First-principles data

| Formula | System | Method | Remark | +2/+1 transition level above the VBM of bixbyite In2O3 [eV] |
|---|---|---|---|---|
| an O vacancy near the interface of amorphous Al2O3 on bixbyite In2O3(001) | 5.2 Å into the amorphous Al2O3 from interface 1, at a site bonded to 3 Al | HISS | one site in one model; the defect moves or rebonds away from this site; a nearby site is lower; a lower state of another sort isn't counted; not converged with the cell's size; a lower structure may be missing; the same calculation in HSE06 missed its lab check | 2.90 |